| Compound | Space group | Theory | Result |
|---|---|---|---|
| H2SnTe | R-3m, rhombohedral | r2SCAN+rVV10 | frequency of the lowest Γ-point optical mode (negative values denote imaginary frequencies) -435.3 cm-1 |
| NbTi2Zn | Cmmm, orthorhombic | SG4 | calculated band gap 0.00 eV |